Simulation summary

We ran GGA-PBEsol on Co₂Pd (Immm, no. 71) ((001) in-plane biaxial strain of -3%) and found that its lattice constant a is 2.512 Å, its lattice constant b is 3.390 Å, its lattice constant c is 8.182 Å, its density is 10.69 g/cm³, its mean distance to the nearest neighbour is 2.429 Å and its shortest distance from Pd to its first shell of neighbours is 2.512 Å.
We ran GGA-PBEsol on SnGeSe2 (R-3m) and found that its lattice constant a is 4.058 Å, its lattice constant c is 19.98 Å, its density is 6.106 g/cm³, its mean distance to the nearest neighbour is 2.841 Å, its shortest distance from Sn to its first shell of neighbours is 2.947 Å and its longest distance from Sn to its first shell of neighbours is 2.947 Å.
When Cd₂HgS₃ (I4̄m2, no. 119) ((001) in-plane biaxial strain of -1%) is calculated with r²SCAN, the lattice constant a is 4.137 Å, the lattice constant c is 17.92 Å, the density is 5.648 g/cm³, the mean distance to the nearest neighbour is 2.547 Å, the shortest distance from Cd to its first shell of neighbours is 2.542 Å and the longest distance from Cd to its first shell of neighbours is 2.546 Å.
When Mn₆PtNiN₂ (P4/mmm, no. 123) is calculated with LDA, the lattice constant a is 3.663 Å, the lattice constant c is 7.316 Å, the density is 10.34 g/cm³, the mean distance to the nearest neighbour is 1.976 Å, the shortest distance from N to its first shell of neighbours is 1.814 Å and the longest distance from N to its first shell of neighbours is 1.844 Å.
We ran GGA-PBE on Er₂V₂Cr₂Ga₅ (Ibam, no. 72) and found that its lattice constant a is 8.167 Å, its lattice constant b is 17.28 Å and its lattice constant c is 5.147 Å.
We ran r²SCAN on W₇Mo (P4̄m2, no. 115) (uniaxially strained by -2% along [110]) and found that its lattice constant a is 5.044 Å, its lattice constant c is 5.053 Å, its density is 17.87 g/cm³, its mean distance to the nearest neighbour is 2.587 Å, its shortest distance from Mo to its first shell of neighbours is 2.527 Å and its longest distance from Mo to its first shell of neighbours is 3.120 Å.
Experiment gives Cu2P2O7 (C2/c) a density of 4.15 g/cm³. When β-copper pyrophosphate is calculated with GGA-PBEsol (remark: not the ground state), the lattice constant a is 6.970 Å, the lattice constant b is 8.126 Å, the lattice constant c is 4.587 Å, the density is 4.104 g/cm³, the mean distance to the nearest neighbour is 1.603 Å and the β of the conventional cell is 110.4 °.
When LiVSe₂ (R3̄m, no. 166) is calculated with GGA-PBEsol, the lattice constant a is 3.645 Å, the lattice constant c is 18.72 Å, the density is 4.993 g/cm³, the mean distance to the nearest neighbour is 2.585 Å, the shortest distance from Li to its first shell of neighbours is 2.694 Å and the longest distance from Li to its first shell of neighbours is 2.694 Å.